First-principles data

As-doped Ge (Fd-3m, 8.1×10²⁰ cm⁻³, 1.85 at.% substitutional As), periodic dopants in charge state q = 0, undoped lattice parameters from r2SCAN, w/o SOC, CB edge taken as Ec(L) | LAK on r²SCAN geometries (remark: not checked against measurements) | free-electron count per dopant: 1
GaAs:S (F-43m, N_S = 8.1×10²⁰ cm⁻³, 3.7% of As sites), periodic charge-neutral doping, pristine r2SCAN lattice constants, SOC not included | HSE06 on r²SCAN geometries (remark: not checked against measurements) | free-electron count per dopant: 1 | calculated band gap Eg of the undoped host: 1.318 eV